At the DFT (LDA) level, ZrN [P63/mmc] (+0.75% shear strain between [11-20] and [0001]) (remark: doubtful) shows an average electron speed at the Fermi level of 4.664 10⁵ m/s. At the DFT (r2SCAN) level, Cu1 Ga1 [No. 123] (remark: doubtful) shows an average electron speed at the Fermi level of 10.49 10⁵ m/s.